crystal; space group; system; theory; result
Rb2CuTaTe4; Fddd; -; r²SCAN; total magnetic moment per atom 0.00 μ_B/atom
RbMo3S3; P63/m; -; r²SCAN+rVV10; formation energy per atom -0.95 eV atom⁻¹
LiNb₂O₅; No. 9; -; r²SCAN; "maximum local magnetic moment 0.22 μ_B; Js 0.00 T; energy of the lowest non-ferromagnetic order relative to the ferromagnetic state -10 meV per magnetic atom"
SrAl2O4; P21; -; the Bethe-Salpeter equation (on r²SCAN's bands); "BSE-calculated electron–hole binding energy of the lowest-lying spin-singlet exciton 0.785 eV; E(S1) − E(T1) 129.0 meV; energy of the first non-dark singlet exciton relative to the lowest singlet 0.000 meV"
CuIn₂Se₄; No. 82; -; r²SCAN+rVV10, from the optical spectrum; plasma frequency of the conduction electrons 2.59 eV
Si₂BP; No. 122; -; HSE06, without spin-orbit coupling; calculated photodiode band gap 0.94 eV
HgSb2; I4122; -; HSE06; calculated band-gap energy 0.00 eV
ordered Cd₀.₈Zn₀.₂Te; No. 82; temperature: 300; r²SCAN+rVV10; lattice thermal conductivity κL in the c direction at 300 K from the phonon BTE with the r2SCAN functional 3.68 W/m-K
Sc₂RuAl₃ (112̄0) surface; No. 194; -; r²SCAN; specific surface energy 1.64 J m-2
Bi₂O₂Se; No. 139; -; r²SCAN+rVV10; calculated band-gap energy 0.84 eV
In2MoO6; P42/mnm; -; HSE06; formation energy per atom -1.67 eV atom⁻¹
CuAlTeS; No. 9; -; r²SCANh; mean atomic volume 22.5 Å³/atom
Fe₂Pt₅; No. 15; -; r²SCAN; K0 231 GPa
ScZr4N5; I4/m; -; r²SCAN; K0 255 GPa
HfTi2N3; P-3m1; double counting: following, bands: r2scan, kelvin: 600, wavelength: 5000; r²SCAN+DMFT at 600 K with no U on the anions; "band gap in the paramagnetic state (DMFT optics) 0.0 eV; reflectance at a wavelength of 5000 nm from dynamical mean-field theory 96 %; DMFT absorption coefficient at 5000 nm 67.2 per μm; DMFT optical conductivity integrated up to 0.5 eV, normalized to the band-structure value 99 %; solar absorptance αs of a planar surface (DMFT) 24.2 %; visible light transmittance of a 10 nm metal film (DMFT) 67 %"
Pd; -; -; PBEsol; electrical resistivity of a square nanowire 8 nm wide at 300 K 15.2 micro-ohm cm